DFT results

formula & case & method & remark & decadic logarithm of the forward rate coefficient in s⁻¹ at 200 °C & decadic logarithm of the forward rate coefficient in s⁻¹ at 300 °C & decadic logarithm of the forward rate coefficient in s⁻¹ at 400 °C \\
\hline
reaction Ru(hfac)2(CO)2* → Ru(CF3C(O)CC(CF3)O)(hfac)(CO)2* + H* on Ru(0001) precovered with 3.8 CO per nm² & 1.59 nm² cell, hfac: hexafluoroacetylacetonate & harmonic transition-state theory on optB88-vdW//rev-vdW-DF2 & the same calculation in rev-vdW-DF2 missed its lab check on clean surfaces' barriers; the barrier may be too high, as the path starts above the reactants' lowest state; may be too fast, as any rise to the separated fragments isn't counted & 2.2 & 4.0 & 5.2 \\